## hydrogen interstitial (H_i) in amorphous In-Zn oxide with In:Zn = 1:3, average over sites
HSE06 (relaxed in HSE06) results
remark: a learned potential made the glass; not checked against measurements
minimum activation energy for a single proton jump to another O, charge state +1: 0.61 eV

## wz-GaN with a cation-site Sc concentration of 4.17%, zero stress, one Ga$_{46}$Sc$_{2}$N$_{48}$ special quasirandom structure (SQS)
r2SCAN meta-GGA results
remark: not checked against measurements
kt2 (electromechanical coupling): 1.8 %

## amorphous indium gallium zinc oxide with an atomic ratio of In:Ga:Zn = 2:2:1, In atom (bonded to 5 O; 2.66 Å from the defect) at interstitial H (charge -1; as a hydroxyl; nearest metals Zn at 2.5 Å, In at 2.7 Å, In at 2.8 Å, Ga at 2.9 Å and Zn at 2.9 Å)
HSE06 on r²SCAN geometries results
remark: such values missed their lab check, which had only other elements; a learned potential made the glass; it may ionize in a larger cell; metals trap two of the electrons, and in HSE06 such forms are almost never as stable as charge +1; includes a lasting rearrangement of the glass
nuclear quadrupole interaction constant C_Q(¹¹⁵In): -169 MHz

## 4H-silicon carbide, Sb hopping between interstitial positions, path: the lowest for long-range travel within one plane, charge +3
GGA-PBEsol results
remark: a rival form or path lies close; not checked against measurements
activation volume for migration (positive when the barrier increases with pressure): 1.8 Å³
strain derivative of the migration barrier for biaxial strain in the (001) plane (tensile positive): -99 meV/%
smallest signed change in migration barrier per unit tensile strain over all orientations, uniaxial stress along [100]: -87 meV/%
(∂E$_{m}$/∂ε)_max over orientations, uniaxial stress along [100], tension positive: 57 meV/%

## Si dangling bond with three C neighbors and an added H atom near the polar 4H-SiC/SiO$_{2}$ interface, d = 0.8 Å into 4H-SiC, interface 1: SiO$_{2}$/Si-face 4H-SiC(0001)
HSE06 hybrid DFT results
remark: one site in one model; shallow levels aren't counted; a lower structure may be missing
stable charge state q for all Fermi levels in the 4H-SiC gap: 0.00 e

## a-Ga$_{2}$O$_{3}$, O atom (of a hydroxyl; neighbours Ga at 1.94 Å (which has 5 O); H at 0.971 Å; 0.97 Å from the defect) at interstitial H (charge -1; as a hydroxyl; nearest metals Ga at 2.6 Å, Ga at 2.6 Å, Ga at 2.8 Å, Ga at 2.9 Å and Ga at 3.1 Å)
HSE06 on r²SCAN geometries results
remark: such values missed their lab check; a learned potential made the glass; metals trap two of the electrons, and in HSE06 such forms are almost never as stable as charge +1; includes a lasting rearrangement of the glass; the sign means little, as η is near 1
¹⁷O NMR quadrupolar coupling parameter C_Q: -6.52 MHz
EFG asymmetry parameter η: 0.90

## gaseous SbHBr, name: bromohydridoantimony
ωB97M-V//ωB97X-D3(BJ) results
Sb 5p contribution to the orbital occupied by the extra electron at the optimized anion geometry: 93 %
Br 4p contribution to the orbital occupied by the extra electron at the optimized anion geometry: 6 %
root-mean-square orbital radius r$_{rms}$ of the excess electron (relaxed anion): 1.9 Å

## Ni adatom on Al/Ni-terminated D513 Ni2Al3(11-20), unreconstructed
RPBE + transition-state theory with r²SCAN vibrations results
remark: the same calculation in r2SCAN missed its lab check on pure metals' adatoms; uses lower magnetic states in which it wasn't relaxed; this ideal face wouldn't be stable in equilibrium
log10 of the defect diffusivity perpendicular to [001] in cm²/s at 300 °C: -20.9
log10 of the surface mass-transport diffusivity δD (cm³/s) at 100 °C across [001], stoichiometric crystal: -42.8
log10 of the surface mass-transport diffusivity δD (cm³/s) at 300 °C across [001], stoichiometric crystal: -31.1
log10 of the surface mass-transport diffusivity δD (cm³/s) at 400 °C across [001], stoichiometric crystal: -27.9

## gaseous GaH3(AsH3)⁺, doublet, cation of: (arsine)trihydridogallium
ωB97X-D3(BJ) results
charge on the Ga atom from Hirshfeld population analysis (HPA): 0.45 e
minimum Hirshfeld atomic charge among terminal H atoms on the central Ga: -0.05 e
highest Hirshfeld atomic charge of a terminal hydrogen bound to the central gallium: 0.03 e
Hirshfeld charge on the arsine ligand: 0.53 e
Ga Hirshfeld spin population: 0.36
lowest Hirshfeld spin on a single terminal H at the Ga centre: 0.00

## hexafluoroacetylacetone (enol) adsorbed on a free monolayer of MoS2, non-dissociative adsorption, θ = 0.72 nm⁻²
r²SCAN+rVV10 results
adsorbate charge state from Bader charge analysis (net charge, electron gain negative): -0.05 e
VL shift upon adsorption: 0.03 eV

## dissociation of adsorbed CHCHCHCHCCHC into adsorbed CCHCHCHCCHC and H on Rh(111)
harmonic transition-state theory on rev-vdW-DF2 results
remark: this method missed its lab check on barriers
log10 of the rate constant of the forward reaction in s⁻¹ at 200 °C: 9.6
log10 of the rate constant of the forward reaction in s⁻¹ at 300 °C: 10.3
log10 of the rate constant of the forward reaction in s⁻¹ at 400 °C: 10.8
base-10 logarithm of the per-site reverse rate constant in s⁻¹ at 300 °C and unit coverages: 7.8

## TiN (100), bare, reaction MoF6 → MoF6* (between the inhibitors) at a full inhibitor layer of butylphosphonic acid (bound by BuPO3H2 → PC4H10O3* + ½ H2; 5.6 per nm²), less one molecule per cell,, 1.78 nm² supercell
rev-vdW-DF2//r²SCAN+rVV10 results
remark: not checked against measurements; the adsorbed precursor is ionized, so this holds only at about one per cell; the top may be a constrained point on the way into the layer
reaction barrier from the adsorbed state: 0.45 eV